Simulation summary

In$_{5}$AlSb$_{2}$As$_{4}$ in Pmm2 by SevenNet-l3i5 (machine-learned potential) => elastic Debye temperature 205.5 K
Mg$_{3}$ZnO$_{4}$ in Pm$\bar{3}$m by MACE-MPA-0 (machine-learned potential) => elastic Debye temperature 744.5 K
GaAlN2 in P3m1 by LDA => elastic Debye temperature 741.9 K
GeSiC$_{2}$ in I$\bar{4}$2d by PBE => elastic Debye temperature 878.9 K
SiGe in P6$_{3}$/mmc by PET-OMAD-S (machine-learned potential) => elastic Debye temperature 309.0 K
VNiSi in F$\bar{4}$3m by PBEsol => elastic Debye temperature 524.3 K
CsCl-type FeRh by PBE => elastic Debye temperature 394.6 K
Na$_{2}$YS$_{2}$F in Cmmm, constrained to the Na$_{2}$YSe$_{2}$F lattice by PBEsol => elastic Debye temperature 335.1 K
In3As2Sb in Cm by SevenNet-0 (machine-learned potential) => elastic Debye temperature 168.7 K
ZrGeO4 in P-421m by PBEsol => elastic Debye temperature 645.5 K
NbMo$_{2}$ in I4/mmm by PBE => elastic Debye temperature 418.8 K
MgSnO$_{2}$ in Pm by PBE+D3(BJ) => elastic Debye temperature 278.2 K
In3GaAl2N6 in Cm by MACE-MPA-0 (machine-learned potential) => elastic Debye temperature 483.8 K
InBeN in P2$_{1}$/c by PBEsol => elastic Debye temperature 415.7 K
InGa$_{5}$PAs$_{5}$ in Cm by GFN1-xTB (tight binding) => elastic Debye temperature 280.2 K
orthorhombic SrH$_{2}$ by vdW-DF-C09 => elastic Debye temperature 379.2 K
CaMg$_{2}$Sb$_{2}$ in P$\bar{3}$m1 by r²SCAN => elastic Debye temperature 297.0 K
ZrS$_{2}$ in P2$_{1}$/c by PBEsol => elastic Debye temperature 365.2 K
marcasite-type RuAs2 in Pnnm by LDA => elastic Debye temperature 477.1 K
Sn$_{4}$SiGe$_{5}$ in Imm2 by MACE-MPA-0 (machine-learned potential) => elastic Debye temperature 216.2 K
Al$_{3}$PAs$_{2}$ in Imm2 by SevenNet-0 (machine-learned potential) => elastic Debye temperature 399.5 K
ZnSiN$_{2}$ in R$\bar{3}$m by PBE => elastic Debye temperature 710.1 K
half-Heusler IrMnSb by PBEsol => elastic Debye temperature 255.6 K
AlB2-type WB$_{2}$ by r²SCAN => elastic Debye temperature 562.9 K
In$_{2}$Ga$_{3}$Sb$_{2}$As$_{3}$ in Imm2 by PET-OMAD-S (machine-learned potential) => elastic Debye temperature 235.2 K
Sc$_{2}$InAl$_{2}$N$_{5}$ in R$\bar{3}$m by PBE => elastic Debye temperature 743.3 K
HfPN$_{3}$ in Amm2 by r²SCAN => elastic Debye temperature 481.6 K
ZrSiC$_{2}$ in P4/mmm by PBEsol => elastic Debye temperature 738.9 K
dhcp Al in P6$_{3}$/mmc by PBEsol => elastic Debye temperature 426.6 K; vs observed: Al (fcc, Fm-3m): Debye temperature 390 K (calorimetric)
InAlSb$_{2}$ in R3m by PBE => elastic Debye temperature 227.5 K
InGa$_{2}$Sb$_{3}$ in Imm2 by PET-OMat-S (machine-learned potential) => elastic Debye temperature 218.4 K
hcp Ag, starting from hexagonal close packing by EAM (force field) => elastic Debye temperature 241.1 K; vs observed: Ag (phase not stated): Debye temperature 215 K (35 to 873 K, calorimetric, fit over the temperature range)